optB88-vdW//rev-vdW-DF2 predicts that Ru(CO)5* + O* → Ru(CO)4* + CO2* over Ru(0001) at an O precoverage of 5.0 per nm² (slab cell with a surface area of 1.59 nm²) (remark: the same calculation in rev-vdW-DF2 missed its lab check on clean surfaces' barriers; the barrier may be far too high, as the path may not begin at the reactant's lowest pose; the clean surface was searched harder than the layer; the clean surface's cell may differ in width; the clean surface's value is doubtful) has an energy of the transition state less that on the clean surface, both relative to the gas of 2.18 eV. RPBE//rev-vdW-DF2 predicts that the dissociation of adsorbed HCOOH into adsorbed COOH and H on (CH3)3CN-precovered Mo(321) (3.0 (CH3)3CN per nm²) (slab cell with a surface area of 1.67 nm²) (remark: the layer has a lower arrangement that the search missed; counts from the reactant's rearranged layer; the search may have missed a lower arrangement of the layer; the clean surface's cell may differ in width) has an energy of the transition state less that on the clean surface, both relative to the gas of 0.84 eV. r2SCAN+rVV10//rev-vdW-DF2 predicts that the reaction Ir(MeCp)(chd)* → Ir(cyclo[C(CH2)CHCHCHCH])(chd)* + H* on Ir(211) precovered with 7.7 O per nm² (1.82 nm² cell, chd: 1,3-cyclohexadiene) (remark: the same calculation in rev-vdW-DF2 missed its lab check on clean surfaces' barriers; it binds differently on the clean surface) has an energy of the transition state less that on the clean surface, both relative to the gas of 2.00 eV. RPBE//rev-vdW-DF2 gives the reaction Rh(EtCp)(chd)* → Rh(cyclo[C(CHCH3)CHCHCHCH])(chd)* + H* on Rh(111) precovered with 7.6 CO per nm² (1.57 nm² cell, chd: 1,3-cyclohexadiene) an energy of the transition state less that on the clean surface, both relative to the gas of 0.58 eV.